Computed values

Ta3 Te4 (space group P63/m, No. 176) by PET-OMat-S (machine-learned potential) → bulk modulus K 61 GPa
Sc4 Zn1 (101) (space group I4/mmm, No. 139), 12.7 Å film by HSE12 → density of states within about 0.2 eV of the Fermi energy 0.680 states/eV per atom
O1 Se1 U1 (100) (space group P4/nmm, No. 129), 7.6 Å film by MS0 → magnetization M 0.7 μ_B/atom
anti-ThCr2Si2-type La2BiO2, vanadium on the La site, 1 in 10 by mBEEF → density of states within about 0.4 eV of the Fermi energy 0.202 states/eV per atom, spin polarization near EF 19.01 %, total magnetic moment per cell 2.06 μB, highest spin magnetic moment among all atomic sites 1.922 μB
La2ZnVO6 (space group R-3), In substituting for Zn, 1 in 4 by r2SCAN meta-GGA → total magnetic moment per cell 5 μB, highest spin magnetic moment among all atomic sites 1.046 μB
In1 Pb3 Zr5 (space group P63/mcm, No. 193), Ga on the In site, 1 in 4 by r2SCAN meta-GGA → density of states within about 0.4 eV of the Fermi energy 0.624 states/eV per atom
Mo4 Nb1 W1 (space group Cmm2, No. 35) by HISS → calculated VBM–CBM gap 0.0 eV
ilmenite NiTiO3 (space group R-3, No. 148), Sc on the Ti site, 1 in 8 by HSE06 hybrid DFT (remark: not the ground state) → calculated largest Eg near the Fermi energy 3.399 eV, calculated energy gap between occupied and unoccupied states 0.000 eV, total magnetic moment per cell 15 μB, highest spin magnetic moment among all atomic sites 1.709 μB